Simulation summary

PBEsol run on ZrGeSiO6 (P2, no. 3) finished: electron effective mass m* = 0.74 mₑ
PBE run on Sr2GaVO6 (Fm-3m, no. 225) finished: electron effective mass m* = 1.67 mₑ
PBEsol run on MgLaYO4 (I4mm) finished: electron effective mass m* = 0.53 mₑ
PBE run on Ba2ScNbO6 (Pmm2, no. 25) finished: electron effective mass m* = 0.93 mₑ
PBEsol run on Ca2TiSnO6 (Pmm2) finished: electron effective mass m* = 1.77 mₑ
PBEsol run on KYHf2O6 (Amm2, no. 38) (remark: doubtful) finished: electron effective mass m* = 1.09 mₑ
PBE run on La3ScO4Cl4 (I4mm, no. 107) finished: electron effective mass m* = 2.20 mₑ
mBJ run on Ta3NbN4 (C2, no. 5), strained +3.38% in shear between [010] and [100] (remark: doubtful) finished: electron effective mass m* = 0.51 mₑ
PBEsol run on CuAuRe2O8 (I-4) finished: electron effective mass m* = 0.98 mₑ
PBE run on PbSiC2 (R3m, no. 160), under biaxial strain of -3% in the (0001) plane finished: electron effective mass m* = 0.27 mₑ
PBEsol run on gamma-P3N5 (Imm2), +1.2% biaxial strain in the (001) plane finished: electron effective mass m* = 0.77 mₑ
PBE run on TiSiO4 (C2, no. 5), under biaxial strain of -1% in the (001) plane (remark: doubtful) finished: electron effective mass m* = 4.91 mₑ
PBEsol run on BiSbO4 (P21/c), -4.5% biaxial strain in the (001) plane, other dimensions held finished: electron effective mass m* = 0.42 mₑ
LDA run on MgCdSn2O4 (P4mm) finished: electron effective mass m* = 0.48 mₑ
r2SCAN run on LuSiGeNbO8 (I-4m2, no. 119), constrained to the LaSiGeNbO8 lattice finished: electron effective mass m* = 2.91 mₑ
PBEsol run on Lu2Se3 (R-3c), on the lattice of Lu2S3 finished: electron effective mass m* = 0.54 mₑ
PBEsol run on Ga3AlN4 (P3m1, no. 156), uniaxially strained by +1.6% along [0001], zero transverse strain finished: electron effective mass m* = 0.20 mₑ
r2SCAN run on Hf2ZrGeO8 (C222, no. 21) (remark: doubtful) finished: electron effective mass m* = 3.58 mₑ
rev-vdW-DF2 run on Mg3GeO4 (Cm) finished: electron effective mass m* = 0.46 mₑ
GLLB-SC run on MgZnSSe (P3m1, no. 156), at 1.5 GPa finished: electron effective mass m* = 0.22 mₑ
RPBE run on Cd3BeS2Se2 (P3m1, no. 156) finished: electron effective mass m* = 0.14 mₑ
r2SCAN run on jadeite (NaAlSi2O6), under biaxial strain of +0.75% in the (001) plane finished: electron effective mass m* = 0.44 mₑ
PBEsol run on InGa3Al2N6 (Cm, no. 8), uniaxial [100] strain of +1% finished: electron effective mass m* = 0.19 mₑ
LAK run on GaTiTaO6 (P42nm, no. 102) finished: electron effective mass m* = 1.15 mₑ
LDA run on Ca2CdZn2O5 (R3m, no. 160) finished: electron effective mass m* = 0.25 mₑ
PBEsol run on ZrTiO4 (P-4m2, no. 115) (remark: doubtful) finished: electron effective mass m* = 0.99 mₑ
LDA run on YTaO4 (P-4m2) (remark: doubtful) finished: electron effective mass m* = 0.65 mₑ
PBE+D2 run on YGa3Al2N6 (Cm, no. 8) finished: electron effective mass m* = 0.21 mₑ
PBE+D3 run on AuSbSSe (R3m, no. 160), at 3 GPa finished: electron effective mass m* = 0.23 mₑ
PBE run on Al3PAsSb (P3m1) (remark: doubtful) finished: electron effective mass m* = 0.15 mₑ
PBE+D3 run on K2SeBr6 (Fm-3m), +1% uniaxial strain along [111] (remark: doubtful) finished: electron effective mass m* = 0.35 mₑ
revTPSS run on Sn2GeSiO8 (Pm, no. 6), under biaxial strain of +1.5% in the (001) plane finished: electron effective mass m* = 0.22 mₑ